LDA run on 3L-WS2 with AbA/CaC/AbA stacking order, stacking written from the bottom layer up, anion sites capitalized (remark: not checked against measurements) finished: change in average atomic-site electrostatic potential from layer 1 to layer 2 (numbered from the bottom up) = 89.8 mV, change in average atomic-site electrostatic potential from layer 2 to layer 3 (numbered from the bottom up) = -89.8 mV
r²SCAN+rVV10 run on 5-layer stack of WSe2 in AbA BcB CbC BaB AcA stacking, stacking written from the bottom layer up, anion sites capitalized (remark: not checked against measurements) finished: change in average atomic-site electrostatic potential from layer 1 to layer 2 (numbered from the bottom up) = -39.4 mV, transferred electron density Δn from layer 1 (lower) to layer 2 (upper) = 1.34 ×10¹² cm⁻², change in average atomic-site electrostatic potential from layer 2 to layer 3 (numbered from the bottom up) = -0.9 mV, transferred electron density Δn from layer 2 (lower) to layer 3 (upper) = -0.03 ×10¹² cm⁻², change in average atomic-site electrostatic potential from layer 3 to layer 4 (numbered from the bottom up) = -48.3 mV, transferred electron density Δn from layer 3 (lower) to layer 4 (upper) = 1.45 ×10¹² cm⁻²
rev-vdW-DF2 run on 5-layer stack of MoS2 in AbA CaC BcB CbC BcB stacking, stacking written from the bottom layer up, anion sites capitalized (remark: not checked against measurements) finished: change in average atomic-site electrostatic potential from layer 1 to layer 2 (numbered from the bottom up) = 71.3 mV, change in average atomic-site electrostatic potential from layer 2 to layer 3 (numbered from the bottom up) = 61.7 mV, change in average atomic-site electrostatic potential from layer 3 to layer 4 (numbered from the bottom up) = -0.4 mV, change in average atomic-site electrostatic potential from layer 4 to layer 5 (numbered from the bottom up) = -8.7 mV
LDA run on 5-layer stack of BN in Ab Bc Ca Ab Ba stacking, stacking written from the bottom layer up, anion sites capitalized (remark: not checked against measurements) finished: change in average atomic-site electrostatic potential from layer 1 to layer 2 (numbered from the bottom up) = 163.7 mV, change in average atomic-site electrostatic potential from layer 2 to layer 3 (numbered from the bottom up) = 147.6 mV, change in average atomic-site electrostatic potential from layer 3 to layer 4 (numbered from the bottom up) = 145.3 mV, change in average atomic-site electrostatic potential from layer 4 to layer 5 (numbered from the bottom up) = -12.7 mV